Computed values

| compound | system | method | remark | min. Hf-O bond distance [Å] | largest bonded Hf–O distance [Å] | min. Hf-F bond distance [Å] | largest bonded Hf–F distance [Å] | Hf–Cl bond length to the adsorbate [Å] |
|---|---|---|---|---|---|---|---|---|
| F-terminated amorphous HfO2 (6.7 F nm⁻²) | surface Hf atom (bonded to 4 O and 2 F, and to Cl of the adsorbate; 3.2 Å below the adsorbate-free surface's top heavy atom) beside intact adsorbed HfCl4, coverage 0.84 per nm² | r2SCAN+rVV10 | one small patch, and a learned potential made the glass; the surface is metastable, as it has a lower form; a bond of the surface opens | 2.03 | 2.23 | 2.08 | 2.16 | 2.67 |